## BiSn2Sr2 (Cmmm, orthorhombic), 119Sn Mössbauer effect
r2SCAN+rVV10 results
chemical isomer shift of tin relative to SnO2 or CaSnO3: 2.10 mm/s
tin quadrupole splitting Δ: 1.20 mm/s
electric field gradient (EFG) V_zz at tin nuclei: -14.4 ×10²¹ V/m²
quadrupole asymmetry parameter for tin: 0.18

## Sn4MnSe5 (I4, tetragonal), 119Sn Mössbauer effect
r2SCAN+rVV10 results
chemical isomer shift of tin relative to SnO2 or CaSnO3: 3.68 mm/s
tin quadrupole splitting Δ: 0.17 mm/s
electric field gradient (EFG) V_zz at tin nuclei: -1.85 ×10²¹ V/m²

## SnAu10Ba (Pmmm, orthorhombic), 119Sn Mössbauer effect
r2SCAN results
chemical isomer shift of tin relative to SnO2 or CaSnO3: 3.23 mm/s
tin quadrupole splitting Δ: -0.91 mm/s
electric field gradient (EFG) V_zz at tin nuclei: 9.96 ×10²¹ V/m²
quadrupole asymmetry parameter for tin: 0.81

## NaCrSnS4 (Pm), 119Sn Mössbauer spectrum
r2SCAN results
chemical isomer shift of tin relative to SnO2 or CaSnO3: 1.15 mm/s
tin quadrupole splitting Δ: -0.08 mm/s
electric field gradient (EFG) V_zz at tin nuclei: 0.93 ×10²¹ V/m²
quadrupole asymmetry parameter for tin: 0.22

## SnInZr4N2 (P-6m2, hexagonal), 119Sn Mössbauer effect
r2SCAN results
chemical isomer shift of tin relative to SnO2 or CaSnO3: 2.01 mm/s
tin quadrupole splitting Δ: 2.31 mm/s
electric field gradient (EFG) V_zz at tin nuclei: -27.8 ×10²¹ V/m²
quadrupole asymmetry parameter for tin: 0.00

## IrSnO4 (Cmmm, orthorhombic), 119Sn Mössbauer effect
r2SCAN results
chemical isomer shift of tin relative to SnO2 or CaSnO3: 0.18 mm/s
tin quadrupole splitting Δ: 0.45 mm/s
electric field gradient (EFG) V_zz at tin nuclei: -5.22 ×10²¹ V/m²
quadrupole asymmetry parameter for tin: 0.55

## SnHf2Y (Cmcm, orthorhombic), 119Sn Mössbauer effect
r2SCAN results
chemical isomer shift of tin relative to SnO2 or CaSnO3: 1.70 mm/s
tin quadrupole splitting Δ: -0.07 mm/s
electric field gradient (EFG) V_zz at tin nuclei: 0.83 ×10²¹ V/m²
quadrupole asymmetry parameter for tin: 0.75

## Sn2MnBa3O9 (P-3m1, trigonal), 119Sn Mössbauer effect
r2SCAN results
chemical isomer shift of tin relative to SnO2 or CaSnO3: 0.07 mm/s
tin quadrupole splitting Δ: 0.02 mm/s
electric field gradient (EFG) V_zz at tin nuclei: -0.28 ×10²¹ V/m²
quadrupole asymmetry parameter for tin: 0.02

## Sc2SnO2 (I4/mmm), 119Sn Mössbauer spectrum
r2SCAN results
chemical isomer shift of tin relative to SnO2 or CaSnO3: 2.26 mm/s
tin quadrupole splitting Δ: 2.66 mm/s
electric field gradient (EFG) V_zz at tin nuclei: -32.1 ×10²¹ V/m²
quadrupole asymmetry parameter for tin: 0.00

## SnTiSe2 (R-3m, rhombohedral), 119Sn Mössbauer effect
r2SCAN results
chemical isomer shift of tin relative to SnO2 or CaSnO3: 3.16 mm/s
tin quadrupole splitting Δ: -1.22 mm/s
electric field gradient (EFG) V_zz at tin nuclei: 14.7 ×10²¹ V/m²
quadrupole asymmetry parameter for tin: 0.00

## Pt2SnBi3 (Pm), 119Sn Mössbauer spectrum
r2SCAN+rVV10 results
chemical isomer shift of tin relative to SnO2 or CaSnO3: 2.07 mm/s
tin quadrupole splitting Δ: 1.04 mm/s
electric field gradient (EFG) V_zz at tin nuclei: -11.4 ×10²¹ V/m²
quadrupole asymmetry parameter for tin: 0.79

## SrPdSn2 (R-3m), 119Sn Mössbauer spectrum
r2SCAN results
chemical isomer shift of tin relative to SnO2 or CaSnO3: 1.99 mm/s
tin quadrupole splitting Δ: 0.05 mm/s
electric field gradient (EFG) V_zz at tin nuclei: -0.57 ×10²¹ V/m²
quadrupole asymmetry parameter for tin: 0.00

## SnAg2CaBr6 (R-3, rhombohedral), 119Sn Mössbauer effect
r2SCAN+rVV10 results
chemical isomer shift of tin relative to SnO2 or CaSnO3: 4.22 mm/s
tin quadrupole splitting Δ: 0.09 mm/s
electric field gradient (EFG) V_zz at tin nuclei: -1.04 ×10²¹ V/m²
quadrupole asymmetry parameter for tin: 0.00

## Sn2Pd9Y (P4/mmm, tetragonal), 119Sn Mössbauer effect
r2SCAN results
chemical isomer shift of tin relative to SnO2 or CaSnO3: 1.73 mm/s
tin quadrupole splitting Δ: 0.07 mm/s
electric field gradient (EFG) V_zz at tin nuclei: -0.87 ×10²¹ V/m²
quadrupole asymmetry parameter for tin: 0.00

## FeSn2(CN)6 (P-3), 119Sn Mössbauer spectrum
r2SCAN+rVV10 results
chemical isomer shift of tin relative to SnO2 or CaSnO3: 3.43 mm/s
tin quadrupole splitting Δ: 1.99 mm/s
electric field gradient (EFG) V_zz at tin nuclei: -24.0 ×10²¹ V/m²
quadrupole asymmetry parameter for tin: 0.00

## Rb2SnTeS2 (C2/m), 119Sn Mössbauer spectrum
r2SCAN+rVV10 results
chemical isomer shift of tin relative to SnO2 or CaSnO3: 1.46 mm/s
tin quadrupole splitting Δ: 1.30 mm/s
electric field gradient (EFG) V_zz at tin nuclei: -14.3 ×10²¹ V/m²
quadrupole asymmetry parameter for tin: 0.76

## Sc6Ir5Sn (Immm), 119Sn Mössbauer spectrum
r2SCAN results
chemical isomer shift of tin relative to SnO2 or CaSnO3: 1.96 mm/s
tin quadrupole splitting Δ: 0.09 mm/s
electric field gradient (EFG) V_zz at tin nuclei: -0.99 ×10²¹ V/m²
quadrupole asymmetry parameter for tin: 0.45

## SnMgTb (I4/mmm, tetragonal), 119Sn Mössbauer effect
r2SCAN results
chemical isomer shift of tin relative to SnO2 or CaSnO3: 1.84 mm/s
tin quadrupole splitting Δ: -0.55 mm/s
electric field gradient (EFG) V_zz at tin nuclei: 6.62 ×10²¹ V/m²
quadrupole asymmetry parameter for tin: 0.00

## SnTlRbTe2 (C2/m, monoclinic), 119Sn Mössbauer effect
r2SCAN+rVV10 results
chemical isomer shift of tin relative to SnO2 or CaSnO3: 2.96 mm/s
tin quadrupole splitting Δ: 1.54 mm/s
electric field gradient (EFG) V_zz at tin nuclei: -18.5 ×10²¹ V/m²
quadrupole asymmetry parameter for tin: 0.15

## chalcopyrite BeSnAs2 (I-42d), 119Sn Mössbauer spectrum
r2SCAN results
chemical isomer shift of tin relative to SnO2 or CaSnO3: 1.80 mm/s
tin quadrupole splitting Δ: -0.11 mm/s
electric field gradient (EFG) V_zz at tin nuclei: 1.33 ×10²¹ V/m²
quadrupole asymmetry parameter for tin: 0.00

## SnPt6Hf (P4/mmm, tetragonal), 119Sn Mössbauer effect
r2SCAN results
chemical isomer shift of tin relative to SnO2 or CaSnO3: 1.45 mm/s
tin quadrupole splitting Δ: -0.18 mm/s
electric field gradient (EFG) V_zz at tin nuclei: 2.17 ×10²¹ V/m²
quadrupole asymmetry parameter for tin: 0.00

## SnRhAs (P21/c, monoclinic), 119Sn Mössbauer effect
r2SCAN results
chemical isomer shift of tin relative to SnO2 or CaSnO3: 2.22 mm/s
tin quadrupole splitting Δ: -1.21 mm/s
electric field gradient (EFG) V_zz at tin nuclei: 14.5 ×10²¹ V/m²
quadrupole asymmetry parameter for tin: 0.14

## Sn2NpS4 (Cmmm, orthorhombic), 119Sn Mössbauer effect
r2SCAN+rVV10 results
chemical isomer shift of tin relative to SnO2 or CaSnO3: 3.86 mm/s
tin quadrupole splitting Δ: -0.08 mm/s
quadrupole asymmetry parameter for tin: 0.23

## Sn2In2Sr (I4/mmm, tetragonal), 119Sn Mössbauer effect
r2SCAN results
chemical isomer shift of tin relative to SnO2 or CaSnO3: 2.43 mm/s
tin quadrupole splitting Δ: 1.19 mm/s
electric field gradient (EFG) V_zz at tin nuclei: -14.4 ×10²¹ V/m²
quadrupole asymmetry parameter for tin: 0.00

## LaRhPdSnAs (P4/nmm), 119Sn Mössbauer spectrum
r2SCAN results
chemical isomer shift of tin relative to SnO2 or CaSnO3: 1.75 mm/s
tin quadrupole splitting Δ: -0.03 mm/s

## SnAuF6 (P-1, triclinic), 119Sn Mössbauer effect
r2SCAN+rVV10 results
chemical isomer shift of tin relative to SnO2 or CaSnO3: -0.19 mm/s
tin quadrupole splitting Δ: 1.19 mm/s
electric field gradient (EFG) V_zz at tin nuclei: -14.3 ×10²¹ V/m²
quadrupole asymmetry parameter for tin: 0.05

## Zn2SnO4 (P4122), 119Sn Mössbauer spectrum
r2SCAN results
chemical isomer shift of tin relative to SnO2 or CaSnO3: 0.23 mm/s
tin quadrupole splitting Δ: -0.28 mm/s
electric field gradient (EFG) V_zz at tin nuclei: 3.02 ×10²¹ V/m²
quadrupole asymmetry parameter for tin: 0.85

## In3Sn2 (Immm), 119Sn Mössbauer spectrum
r2SCAN results
chemical isomer shift of tin relative to SnO2 or CaSnO3: 2.85 mm/s
tin quadrupole splitting Δ: -0.33 mm/s
electric field gradient (EFG) V_zz at tin nuclei: 4.00 ×10²¹ V/m²
quadrupole asymmetry parameter for tin: 0.07

## SnCrLiS4 (Imma, orthorhombic), 119Sn Mössbauer effect
r2SCAN results
chemical isomer shift of tin relative to SnO2 or CaSnO3: 1.20 mm/s
tin quadrupole splitting Δ: 0.31 mm/s
electric field gradient (EFG) V_zz at tin nuclei: -3.70 ×10²¹ V/m²
quadrupole asymmetry parameter for tin: 0.33

## Sn3Pt2NiSc3 (P-62m, hexagonal), 119Sn Mössbauer effect
r2SCAN results
chemical isomer shift of tin relative to SnO2 or CaSnO3: 1.63 mm/s
tin quadrupole splitting Δ: 0.54 mm/s
electric field gradient (EFG) V_zz at tin nuclei: -6.02 ×10²¹ V/m²
quadrupole asymmetry parameter for tin: 0.67

## SnAg2CeBr8 (P2/m, monoclinic), 119Sn Mössbauer effect
r2SCAN+rVV10 results
chemical isomer shift of tin relative to SnO2 or CaSnO3: 3.38 mm/s
tin quadrupole splitting Δ: 0.54 mm/s
electric field gradient (EFG) V_zz at tin nuclei: -6.36 ×10²¹ V/m²
quadrupole asymmetry parameter for tin: 0.32

## C12H15F3N4O2Sn (P-1), 119Sn Mössbauer spectrum
r2SCAN+rVV10 results
chemical isomer shift of tin relative to SnO2 or CaSnO3: -0.08 mm/s
tin quadrupole splitting Δ: 0.14 mm/s
electric field gradient (EFG) V_zz at tin nuclei: -1.61 ×10²¹ V/m²
quadrupole asymmetry parameter for tin: 0.71